Simulation summary

Compound  Space group  Case  Method  Density of states N(E) averaged over approximately EF ± 0.2 eV [states/eV per atom]
TaMo₃N₄  P2/m  +2.25% uniaxial strain along [001]  LDA  0.505